Simulation summary

Compound, System, Method, Remark, Result
Fe adatom on free-standing single-layer 1H-MoS2 containing three empty S columns about one ring, -, rev-vdW-DF2 on r2SCAN+rVV10 geometries, the same calculation in r2SCAN+rVV10 missed its lab check, "binding energy (at its deepest site, against the free atom, positive if bound) 4.93 eV; energy relative to the free atom (at the transition state for passing through) -4.02 eV; energy relative to an adatom on the pristine sheet (at its deepest site) -2.64 eV; energy relative to an adatom on the pristine sheet (at the transition state for passing through) -1.74 eV"
clean InP(110), surface In atom (bonded to 3 P; 0.7 Å below the surface's top heavy atom; one of 6 alike), HSE06 ΔSCF on r2SCAN+rVV10 geometries, "its calibration, in a metal, may not carry over", "core-level In 3d5/2 binding energy (from the vacuum level, calibrated to one measured line) 449.51 eV"
low-density non-crystalline InGaZnO4 (mass density 5.53 g/cm³), "O atom (bonded to 2 In and 2 Zn at 2.05 to 2.14 Å), no defects, quench #6", r2SCAN with semicore states, such values missed their lab check; a learned potential made the glass, quadrupole coupling C_Q of ¹⁷O -3.15 MHz
"indium gallium oxide (amorphous, 1 In per 1 Ga)", "O atom (bonded to 3 In and 1 Ga; to 2 In and 1 Ga without the defect; 3.31 Å from the defect) at an O vacancy (charge 0; the missing O was bonded to 2 In and 1 Ga; nearest metals Ga at 1.5 Å, In at 1.7 Å, In at 2.7 Å, Ga at 3.1 Å and Ga at 3.2 Å)", DFT (r2SCAN), such values missed their lab check; a learned potential made the glass, quadrupole coupling C_Q of ¹⁷O 4.19 MHz; field-gradient asymmetry η 0.45
HCHO adsorbed on Si-terminated ZrSi2(021) (axes c < a < b), -, rev-vdW-DF2, this method missed its lab check on binding energies, harmonic free energy of adsorption at 10 Pa (200 °C) -0.60 eV; harmonic free energy of adsorption at 10 Pa (300 °C) -0.34 eV; harmonic free energy of adsorption at 10 Pa (400 °C) -0.09 eV
SiH2 on the Ni/Si-terminated NiSi(010) surface (b < a < c setting), -, RPBE//rev-vdW-DF2, the same calculation in rev-vdW-DF2 missed its lab check, formation energy (against SiH4(g) and H2(g)) -0.73 eV
single Ca atom on freestanding 1H-phase WS2 monolayer with both S atoms removed from each of two neighbouring columns, -, r2SCAN+rVV10, this method missed its lab check, "binding energy (at its deepest site, against the free atom, positive if bound) 4.05 eV; energy relative to the free atom (at the transition state for passing through) 0.15 eV; energy relative to bulk Ca (at its deepest site) -1.81 eV; energy relative to bulk Ca (at the transition state for passing through) 2.39 eV; energy relative to an adatom on the pristine sheet (at its deepest site) -2.83 eV; energy relative to an adatom on the pristine sheet (at the transition state for passing through) 1.37 eV"
individual Mo ad-atom on Mo(110) whose topmost layer has one in four atoms replaced by Zr, -, transition-state theory on RPBE with r2SCAN+rVV10's prefactor, not checked against measurements; the added element's arrangement is assumed, rate per path of hopping in the easiest direction (25 °C) 4e-17 s⁻¹; rate per path of hopping in the easiest direction (100 °C) 3.1e-11 s⁻¹; rate per path of hopping in the easiest direction (250 °C) 0.00016 s⁻¹; rate per path of hopping in the easiest direction (400 °C) 0.85 s⁻¹
"freestanding ZrO2 membrane with (100) faces and 6 cation layers, derived from the cubic Fm-3m polymorph", "symmetry-restricted, without adsorbates", one-shot HSE06 on r2SCAN+rVV10 orbitals and geometries, not checked against measurements; keeps its phase only while its symmetry is held, surface energy (mean of both faces) 2.28 J/m²; energy relative to the bulk monoclinic (P21/c) phase 785.3 meV per cation
an adlayer of Cp on Ru(10-15), 1.35 nm² cell, r2SCAN+rVV10//rev-vdW-DF2, not checked against measurements, "mean formation energy per adsorbate (0.7 per nm², against CH4(g) and H2(g)) 3.78 eV; mean formation energy per adsorbate (1.5 per nm², against CH4(g) and H2(g)) 3.89 eV; mean formation energy per adsorbate (2.2 per nm², against CH4(g) and H2(g)) 3.94 eV; mean formation energy per adsorbate (3.0 per nm², against CH4(g) and H2(g)) 4.02 eV; mean formation energy per adsorbate (4.4 per nm², against CH4(g) and H2(g)) 5.02 eV"
the reaction SiH3SiHSiH3* → SiH3SiH* + SiH3* on Co/Si-terminated CoSi(100), -, RPBE//rev-vdW-DF2, not checked against measurements, reaction energy (each species adsorbed separately) 0.40 eV
the reaction IrO(Cp)* → Ir(Cp)* + O* on Ir(211), -, RPBE//rev-vdW-DF2, this method puts whole depositions too far uphill, reaction energy (each species adsorbed separately) -1.02 eV